1. NbW2 in I4/mmm, #139: r²SCAN, with independent particles extinction coefficient k of the film at 365 nm 3.00, 365 nm refractive index (RI) of the film 2.93
2. CuSn in P63/mmc: a learned potential, Reuss's bound at 300 K, on a structure that the potential relaxed and DFT didn't MLIP-predicted bulk modulus (Reuss average) at 300 K 83.0 GPa
3. NaVO3 in R-3, (0001) surface: r²SCAN+rVV10 surface energy σ 0.6 J m⁻²
4. Ca4GeSi3N8 in P-4, (001) surface: DFT (r2SCAN) surface energy σ 1.9 J m⁻²
5. AlGeBO5 in Pnnm, #58: DFT (r2SCAN) atomic volume 10 Å3/atom
6. Be2NiO3 in P4_2/mmc, #131: DFT (r2SCAN) total magnetic moment per atom 0.0 μB/atom
7. RbNaCaI4 in Pnma, #62, temperature: 300: Boltzmann equation in PET-MAD, on a structure that the potential relaxed and DFT didn't average lattice thermal conductivity at 300 K from the Boltzmann transport equation with a machine-learned potential 0.39 W m-1 K-1, MLIP-BTE lattice thermal conductivity κ_L in the best-conducting direction at 300 K 0.66 W m-1 K-1, lowest directional lattice thermal conductivity at 300 K from the Boltzmann transport equation with a machine-learning interatomic potential 0.25 W m-1 K-1, ratio of largest to smallest principal lattice thermal conductivity at 300 K from the phonon Boltzmann equation with a machine-learnt potential 2.66, mean lattice contribution to the thermal conductivity at 300 K with all elements monoisotopic (Boltzmann equation, machine-learnt potential) 0.39 W m-1 K-1, avg. phonon linewidth/frequency (300 K, BTE, ML potential) 5.70 %
8. Sc2Rh6B in Fm-3m, #225: r²SCAN with the coupling to phonons r2SCAN electronic specific heat coefficient γ, including any spin-orbit correction 15.93 mJ/(mol K²)